Computed values

- Mn3Au5 (P4/mmm): r2SCAN meta-GGA (remark: metallic, and in good metals electrons carry most of the heat) bulk/shear modulus ratio 3.80, longitudinal elastic wave velocity (vl) 3.49 km/s, shear sound velocity 1.54 km/s, average elastic wave velocity vm 1.74 km/s, Debye temperature 203 K, minimum lattice contribution to the thermal conductivity 0.56 W m⁻¹ K⁻¹
- Ca2UPuN4 (P2/m): r2SCAN meta-GGA mean Bader atomic volume of calcium 12.5 Å³, mean Bader atomic volume of uranium 16.6 Å³, mean Bader atomic volume of plutonium 17.9 Å³, mean Bader atomic volume of nitrogen 15.6 Å³